Calculated properties

We ran isotropic Eliashberg theory in PBEsol on NbZrC₂ (space group R3̄m, no. 166) and found that its Tc (isotropic Migdal–Eliashberg) is 3.7 K. When Zr₂Y₂N₃ (space group C2/m, no. 12) is calculated with isotropic Eliashberg theory in r2SCAN, the Tc (isotropic Migdal–Eliashberg) is 0.4 K. We ran Eliashberg theory (on r2SCAN's linear response, with PBEsol's spin-orbit correction) on Sn₃PdLa (space group I4mm, no. 107) (spin-orbit: if heavy) and found that its Tc (isotropic Migdal–Eliashberg) is 0.0 K, its superconducting transition temperature from anisotropic Eliashberg theory in r2SCAN, including any correction for spin-orbit coupling is 0.0 K, its electron-phonon interaction constant λ is 0.34, its Allen-Dynes logarithmic average frequency ωln (r2SCAN, any SOC correction included) is 8.1 meV, its γ (r2SCAN, with SOC correction if any) is 3.88 mJ/(mol K²) and its electron–phonon coupling constant times mean square phonon energy (r2SCAN, including any spin–orbit correction) is 37 meV². We ran isotropic Eliashberg theory in r2SCAN on Ga₂Cu₂La (space group I4/mmm, no. 139) (spin-orbit: if heavy) and found that its Tc (isotropic Migdal–Eliashberg) is 2.8 K. We ran isotropic Eliashberg theory in r2SCAN on ZnSr₂GeSi₂ (space group Pmm2, no. 25) (spin-orbit: if heavy) and found that its Tc (isotropic Migdal–Eliashberg) is 1.6 K. We ran isotropic Eliashberg theory in r2SCAN on LiYCu2Ge2 (space group P-3m1) and found that its Tc (isotropic Migdal–Eliashberg) is 0.2 K. We ran isotropic Eliashberg theory in PBEsol on Ti₂CaN₃ (space group P3̄m1, no. 164) and found that its Tc (isotropic Migdal–Eliashberg) is 7.0 K. We ran isotropic Eliashberg theory in r2SCAN on Sc₃SbSe₂ (space group P3̄m1, no. 164) and found that its Tc (isotropic Migdal–Eliashberg) is 1.5 K. We ran isotropic Eliashberg theory in r2SCAN on ZrTiN2 (space group P4/mmm) and found that its Tc (isotropic Migdal–Eliashberg) is 17.0 K. When MAX-phase GaTi₂N is calculated with isotropic Eliashberg theory in PBEsol, the Tc (isotropic Migdal–Eliashberg) is 0.0 K. When Al₃V₂ (space group P4/m, no. 83) (spin-orbit: if heavy) is calculated with isotropic Eliashberg theory in r2SCAN, the Tc (isotropic Migdal–Eliashberg) is 1.0 K. We ran isotropic Eliashberg theory in r2SCAN on CaSr₂Ge₂N₂ (space group P2₁/m, no. 11) and found that its Tc (isotropic Migdal–Eliashberg) is 0.0 K. When Al₃Zn₃Ti₂ (space group P4mm, no. 99) (spin-orbit: if heavy) is calculated with isotropic Eliashberg theory in r2SCAN, the Tc (isotropic Migdal–Eliashberg) is 0.0 K. We ran isotropic Eliashberg theory in r2SCAN on Zr3Rh3Ga (space group Cmcm) and found that its Tc (isotropic Migdal–Eliashberg) is 2.1 K. When Hf4N3 (space group R-3m) is calculated with isotropic Eliashberg theory in r2SCAN, the Tc (isotropic Migdal–Eliashberg) is 2.8 K. We ran isotropic Eliashberg theory in PBEsol on Ni₆Pr₁₂Ge (space group Im3̄, no. 204) and found that its Tc (isotropic Migdal–Eliashberg) is 4.0 K.